Compound; Space group; System; Theory; Result
Li4ZnN2; R-3m; neutral O interstitial, 28-atom cell; DD-PBE0; "theoretical largest energy gap near the Fermi level 2.221 eV; theoretical energy of the lowest unoccupied state relative to the highest occupied state 2.221 eV"
K2MgCoH6 (potassium magnesium cobalt hydride); P-3, trigonal; neutral V_H defect, 30-atom cell; optB88-vdW; density of states within about 0.4 eV of the Fermi energy 0.233 states/eV per atom
MgZn3S4; P3m1; neutral S vacancy (site 8 of 8), 48-atom cell, from the pure elements; DFT (PBEsol); defect formation energy 3.78 eV
CuBiS2 (copper bismuth sulfide); R-3m, rhombohedral; (11-20) slab, 4.2 Å film; DFT (PBEsol); ionization potential (IP) 5.21 eV